Computed values

BaTiO<sub>3</sub>(11-20) (R3m)/CoCr<sub>2</sub>O<sub>4</sub>(110) (Fd-3m) junction | r²SCAN+rVV10 | work of separation: 2.72 J/m^2 | shortest interatomic distance across the interface: 1.90 angstrom | interfacial dipole shift: -1.04 eV
MgCdZn2S4 [I-42m] | r2SCAN | W<sub>adh</sub> with Ag(001) (DFT, r²SCAN): 0.62 J/m^2
ZnSe/ZnTe heterojunction, coherently strained to (001)-oriented CdS | HSE06 + SOC | E<sub>c</sub>(ZnTe) - E<sub>c</sub>(ZnSe): 0.868 eV | E<sub>v</sub>(ZnSe) - E<sub>v</sub>(ZnTe): -0.901 eV | calculated band gap E<sub>g</sub> of ZnSe: 2.05 eV | calculated band gap E<sub>g</sub> of ZnTe: 2.02 eV; vs measured: the interface of ZnSe with ZnTe: valence band offset = 0.8 eV (in size, approximate value)
NbN(10-10) (P-6m2)/Cu<sub>2</sub>SiS<sub>3</sub>(010) (Cc) junction | r²SCAN+rVV10 (remark: this method failed a lab check: work of separation) | work of separation: 0.721 J/m^2
YOBr on WSe2 | r²SCAN+rVV10 with HSE06 band edges | E<sub>c</sub>(YOBr) - E<sub>c</sub>(WSe<sub>2</sub>): 1.35 eV
PtCoO<sub>2</sub>(0001) (R-3m)/BaZrO<sub>3</sub>(110) (Pm-3m) junction, coincidence cell 2 | r²SCAN+rVV10 (remark: this method failed a lab check: work of separation) | work of separation: 2.56 J/m^2
SrMg<sub>2</sub>N<sub>2</sub>(0001) (P-3m1)/BP(111)B (F-43m) junction, coincidence cell 2 | r²SCAN+rVV10 with HSE06 band edges | E<sub>v</sub>(SrMg<sub>2</sub>N<sub>2</sub>) - E<sub>v</sub>(BP): -1.72 eV | E<sub>c</sub>(SrMg<sub>2</sub>N<sub>2</sub>) - E<sub>c</sub>(BP): -0.723 eV
Au(001) coating on polar orthorhombic hafnia-structured ZrO<sub>2</sub>(210) | r²SCAN+rVV10 with HSE06 band edges | n-type Schottky barrier height: 2.63 eV; vs measured: Au on ZrO2: Schottky barrier for electrons = 3.5 eV (ALD film on (100) Si, internal photoemission)